First-principles data

Calculations on an In atom (bonded to 5 O; to 6 O without the defect; 2.56 Å from the defect) at an O vacancy (charge 0; the missing O was bonded to 2 In and 2 Zn; nearest metals Zn at 1.5 Å, Zn at 1.6 Å, In at 2.3 Å, In at 2.6 Å and Zn at 2.9 Å) in amorphous In-Zn mixed oxide with a molar In-to-Zn ratio of 1:2 with HSE06 on r²SCAN geometries (remark: such values missed their lab check, which had only other elements; a learned potential made the glass; the sign means little, as η is near 1) yield a ¹¹⁵In quadrupolar coupling constant C_Q of 168 MHz.

Calculations on an O atom (bonded to 1 In and 2 Ga; 3.13 Å from the defect) at interstitial H (charge -1; as a hydroxyl; nearest metals Ga at 2.5 Å, In at 2.7 Å, Ga at 2.7 Å, Ga at 2.9 Å and Ga at 2.9 Å) in amorphous In-Ga mixed oxide with a molar In-to-Ga ratio of 1:5 with HSE06 on r²SCAN geometries (remark: such values missed their lab check; a learned potential made the glass; metals trap two of the electrons, and in HSE06 such forms are almost never as stable as charge +1) yield a ¹⁷O quadrupole coupling C_Q (eQV_zz/h) of 5.33 MHz.

With r²SCAN+rVV10, we obtain for an isolated Cl adatom on Re(0001) a nearest-neighbor Re distance at the saddle point of the minimum-barrier hop of 2.48 Å, a vertical distance above the clean surface's outermost atom at the saddle of the minimum-barrier hop of 2.12 Å, a Bader charge at the saddle point for the most favorable hop of -0.55 e and an absolute value of the Hirshfeld-projected spin moment on the adatom, easiest-hop TS of 0.00 μB.

Calculations on the reaction Si-O + H2 → Si-H + H-O of one molecule with one Si-O bond in SiO$_{2}$ glass of ordinary density modelled by the bond-switching method (at one 1.64 Å bond picked for a low product, with the attacked Si bonded to 4 O, and the leaving O to 2 Si at an angle of 143° to the bond) with transition-state theory on r²SCAN+rVV10 (remark: not checked against measurements; the glass is a bond-switching model; no tunnelling or back reaction) yield a log₁₀(k$_{0}$/s⁻¹) at 25 °C, with the zero-point term absorbed into the prefactor k$_{0}$ of 8.9, a log10 rate coefficient (s⁻¹, molecule already at the bond, 400 °C) of -7.5, a log10 of the rate in s⁻¹, normalized per bond, at the equilibrium gas loading for 1 bar and 400 °C of -9.5, a log₁₀(k$_{0}$/s⁻¹) at 400 °C, with the zero-point term absorbed into the prefactor k$_{0}$ of 8.9, a log10 rate coefficient (s⁻¹, molecule already at the bond, 900 °C) of -0.7 and a log10 of the rate in s⁻¹, normalized per bond, at the equilibrium gas loading for 1 bar and 900 °C of -2.6.

Calculations on a free-standing wire, 0.47 nm across and running along [100], of tetragonal Al$_{3}$Ru$_{2}$ (I4/mmm) (4 atoms per repeat, as Al2Ru2) with RPBE on rescaled r²SCAN geometries (remark: this method missed its lab check on elements' work functions) yield a Φ of 3.71 eV.

With LC-ωPBE, we obtain for an Ga3≡As• dangling bond near the HfO$_{2}$/GaAs(110) interface (1.2 Å into the GaAs from interface 2, the lower (110) face of GaAs against HfO2, total charge 0, reaction: As• + HCl → As-Cl + H) (remark: one path at one site in one model; not checked against measurements) a ΔE(∞), reactants and products each at infinite separation of 2.22 eV.

Calculations on Cu randomly substituted for Ru in hexagonal Ru (P6$_{3}$/mmc) (12.0 per 100 lattice sites) with r²SCAN on PBEsol geometries yield a N(E$_{F}$) of 0.83 states/(eV atom).

Calculations on interstitial chlorine diffusion in cubic CHf (Fm-3m) (at rest Cl takes a site of C and pushes that atom out, under 1 bar each of HCl and H2, as if the solution stayed dilute and no compound formed) with r²SCAN + harmonic transition-state theory (remark: not checked against measurements; a lower path may have been missed) yield a base-10 logarithm of the permeability in atoms per meter per second at 100 °C of -125.9, a base-10 logarithm of the permeability in atoms per meter per second at 400 °C of -62.3 and a base-10 logarithm of the permeability in atoms per meter per second at 800 °C of -32.7.

Calculations on Cr on Sn's site in rutile SnO2 (P42/mnm) (neutral, 2 unpaired electrons, averaged over directions) with r²SCAN + T-matrix and Boltzmann transport (remark: this method missed its lab check; leaves out scattering by the defect's spin or reorientation) yield a defect concentration at which κ$_{latt}$(300 K) is 10% below its defect-free value of 5.1e+19 cm^-3 and a defect concentration at which κ$_{latt}$(300 K) is 50% below its defect-free value of 7.4e+20 cm^-3.

With ωB97M-V//ωB97X-D3(BJ), we obtain for the gas-phase metathesis of Sn(CH$_{3}$)$_{4}$ with SiH$_{3}$N(CH$_{3}$)$_{2}$ to form Sn(N(CH$_{3}$)$_{2}$)(CH$_{3}$)$_{3}$ and SiH$_{3}$CH$_{3}$ (remark: not checked against measurements) an enthalpy of the singlet transition state relative to the separated reactants at 298 K of 158.7 kJ mol⁻¹.

With optB88-vdW//rev-vdW-DF2, we obtain for the reaction Hf(N(CH3)2)3Cp(g) + 6 SiH2Cl2(g) → HfSi(s) + 2 SiHCl3(g) + 3 SiCl2(g) + 4 C2H4(g) + 3 HCN(g) + 7 H2(g) (remark: this method missed its lab check, putting depositions too far uphill) an electronic reaction energy ΔE$_{r}$ of 12.27 eV, a free energy of reaction, ΔG$_{r}$, at 200 °C and a partial pressure of 1 bar for each gas of 2.98 eV, a free energy of reaction, ΔG$_{r}$, at 300 °C and a partial pressure of 1 bar for each gas of 1.31 eV and a free energy of reaction, ΔG$_{r}$, at 400 °C and a partial pressure of 1 bar for each gas of -0.37 eV.

With r²SCAN+rVV10, we obtain for zinc blende GaN with Zn on 25% of the cation sites and W on 8.33% of the cation sites (stress-free, one quasi-random Ga32Zn12W4N48 cell) an effective CN of Ga of 3.9, an average bond length of Ga of 1.943 Å, an effective CN of Zn of 3.7, an average bond length of Zn of 2.009 Å, an effective CN of W of 4.0 and an average bond length of W of 1.873 Å.